Computed values

We ran PBEsol on La4BiAs2Te [P2/m] and found that its ΔE_f is -1.47 eV atom⁻¹. When Ru₅Au [P4/mmm] is calculated with PBEsol, the volume per atom is 14.0 Å3/atom. We ran optB86b-vdW on palladium silicide (Pd₂Si) [P6₃/mmc] and found that its electronic DOS in a window of about ±0.2 eV centered on the Fermi energy is 0.454 states/eV per atom. When TaRu₅Al₄ [P4/mmm] is calculated with LAK (remark: doubtful: it includes the strain energy of another functional's geometry), the ΔE_f is -0.76 eV atom⁻¹. We ran SCAN+rVV10 on Cd₃SnS₃Te [Amm2] (remark: doubtful: it includes the strain energy of another functional's geometry) and found that its ΔE_f is -0.50 eV atom⁻¹. We ran LDA on Nb8Ga [I4/mmm] and found that its electronic DOS in a window of about ±0.2 eV centered on the Fermi energy is 1.017 states/eV per atom. When SrCoCuGa2 [P4/mmm] is calculated with r2SCAN, the mass density is 5.986 g/cc, the mean nearest-neighbor separation is 2.462 Å, the a-axis lattice constant is 4.488 Å, the c-axis lattice parameter is 4.815 Å and the Cu-site bond length averaged over the 2 nearest neighbours is 2.408 Å. We ran SevenNet-0 (machine-learned potential) on MgSc₂Fe [P4/mmm] and found that its volume per atom is 19.7 Å3/atom. When Mn6S4SeTe [Cm] (on the lattice of Cd6S4SeTe) is calculated with BEEF-vdW, the net magnetic moment μ is 2.50 μB/atom. We ran HLE16 on NiAs-type BaO [P63/mmc] and found that its directionally averaged hole effective mass (harmonic mean) is 1.171 mₑ. When ZrNi₇ [P6̄m2] (on the lattice of TaNi7) is calculated with r2SCAN, the electronic DOS in a window of about ±0.2 eV centered on the Fermi energy is 1.297 states/eV per atom, the spin polarisation in the vicinity of the Fermi level is -67.88 % and the largest on-site spin moment is 0.556 μB. When Sc₂GeO₅ [C2/c] (-1% uniaxial strain along [010]) is calculated with HSE06, the calculated energy gap is 6.22 eV. We ran r2SCAN on Ca2LaInS4 [P2/m] (-2.4% biaxial strain in the (001) plane) and found that its E(ε) − E(0) is 7.467 meV per atom and its avg. in-plane stress (+ = tension) is -1.932 GPa. We ran r²SCAN+rVV10 on FeC₄O₄ [Ibam] (-2% uniaxial strain along [100]) and found that its first-shell O bond distance (max.) is 1.152 Å and its average Poisson strain is 0.303 %. We ran PBEsol on Mg₂Cd₆S₅Se₃ [P3m1] (on the lattice of Mg2Zn6S5Se3) and found that its directionally averaged hole effective mass (harmonic mean) is 0.393 mₑ. When rock-salt NaF [Fm-3m] is calculated with PBEsol, the calculated E_g^dir is 6.181 eV. As measured, it has a band gap of 11.5 eV (approximate value). We ran vdW-DF2 on SrCdO₂ [P4/mmm] and found that its C13 is 53.69 GPa, its C33 is 171.3 GPa, its C44 is 50.31 GPa, its isotropic Poisson ratio (VRH) is 0.262, its longitudinal sound velocity v_l (polycrystalline) is 5.219 km s⁻¹ and its S-wave velocity of the polycrystalline material is 2.966 km s⁻¹. When PtZn₂Al [P6₃/mmc] is calculated with LAK, the electronic DOS in a window of about ±0.2 eV centered on the Fermi energy is 0.212 states/eV per atom. We ran MS0 on Ir5Ga3 [Cmmm] (remark: doubtful: it includes the strain energy of another functional's geometry) and found that its ΔE_f is -0.19 eV atom⁻¹. When CdCrRh₂ [P4/mmm] is calculated with PET-OMat-S (machine-learned potential) (remark: without LO-TO splitting), the highest-frequency Γ mode without LO–TO splitting is 271 cm^-1. When Zn₅HgTe₆ [P1] is calculated with PBEsol (remark: doubtful: the gap is so narrow that the bands may be crossed or inverted), the calculated energy gap is 0.08 eV. We ran r2SCAN on Ag2BiSbS2Cl4 [Amm2] and found that its electron band mass is 0.39 mₑ. We ran HSE06+BSE on PbBF5 [Pmn21] (on the lattice of BaBF5) and found that its median energy of optical transitions is 8.052 eV. We ran PBEsol+D3(BJ) on LiK₂F₆ [P6̄2m] (remark: doubtful: it includes the strain energy of another functional's geometry) and found that its ΔE_f is -1.65 eV atom⁻¹.